First-principles data

According to r2SCAN+U and HSE06, NiAu2InO6 (C2/c) has a frequency of the most intense IR-active phonon of 658 cm^-1, an intensity of the strongest IR band of 763 km/mol, an IR intensity summed over all modes of 4396 km/mol and a highest polar longitudinal optical phonon frequency of 767 cm^-1.
According to PBEsol+U, orthorhombic CuGeO3 (Pmma) has a frequency of the most intense IR-active phonon of 523 cm^-1, an intensity of the strongest IR band of 639 km/mol, an IR intensity summed over all modes of 2480 km/mol and a highest polar longitudinal optical phonon frequency of 833 cm^-1.
According to r2SCAN meta-GGA, Rb$_6$Si$_{10}$O$_{23}$ (Amm2) has a frequency of the most intense IR-active phonon of 1017 cm^-1, an intensity of the strongest IR band of 3779 km/mol, an IR intensity summed over all modes of 24331 km/mol and a highest polar longitudinal optical phonon frequency of 1155 cm^-1.
At the r2SCAN+U and HSE06 level, nickel ultraphosphate (P-1) shows a frequency of the most intense IR-active phonon of 1068 cm^-1, an intensity of the strongest IR band of 1328 km/mol, an IR intensity summed over all modes of 12163 km/mol and a highest polar longitudinal optical phonon frequency of 1382 cm^-1.
At the r2SCAN+U and HSE06 level, MnSe$_2$O$_5$ (Pbcn) shows a frequency of the most intense IR-active phonon of 725 cm^-1, an intensity of the strongest IR band of 932 km/mol, an IR intensity summed over all modes of 4979 km/mol and a highest polar longitudinal optical phonon frequency of 898 cm^-1.
At the r2SCAN meta-GGA level, chalcopyrite CuBSe$_2$ (I-42d) shows a frequency of the most intense IR-active phonon of 579 cm^-1, an intensity of the strongest IR band of 416 km/mol, an IR intensity summed over all modes of 881 km/mol and a highest polar longitudinal optical phonon frequency of 595 cm^-1.
According to r2SCAN meta-GGA, La2SeF4 (R-3m) has a frequency of the most intense IR-active phonon of 177 cm^-1, an intensity of the strongest IR band of 1084 km/mol, an IR intensity summed over all modes of 2674 km/mol and a highest polar longitudinal optical phonon frequency of 426 cm^-1.
At the r2SCAN meta-GGA level, perovskite strontium cerium oxide shows a frequency of the most intense IR-active phonon of 367 cm^-1, an intensity of the strongest IR band of 976 km/mol, an IR intensity summed over all modes of 5731 km/mol and a highest polar longitudinal optical phonon frequency of 603 cm^-1.
At the r2SCAN+U and HSE06 level, Zn2MnF6 (R3) shows a frequency of the most intense IR-active phonon of 345 cm^-1, an intensity of the strongest IR band of 569 km/mol, an IR intensity summed over all modes of 2028 km/mol and a highest polar longitudinal optical phonon frequency of 502 cm^-1.
At the r2SCAN+rVV10 and r2SCAN level, Ba$_4$As$_2$O (I4mm) shows a frequency of the most intense IR-active phonon of 259 cm^-1, an intensity of the strongest IR band of 1346 km/mol, an IR intensity summed over all modes of 3477 km/mol and a highest polar longitudinal optical phonon frequency of 302 cm^-1.
According to r2SCAN meta-GGA, α-cristobalite germanium(IV) oxide has a frequency of the most intense IR-active phonon of 846 cm^-1, an intensity of the strongest IR band of 812 km/mol, an IR intensity summed over all modes of 1762 km/mol and a highest polar longitudinal optical phonon frequency of 963 cm^-1.
According to r2SCAN+rVV10 and r2SCAN, SbOF3 (P-1) has a frequency of the most intense IR-active phonon of 829 cm^-1, an intensity of the strongest IR band of 225 km/mol, an IR intensity summed over all modes of 1446 km/mol and a highest polar longitudinal optical phonon frequency of 881 cm^-1.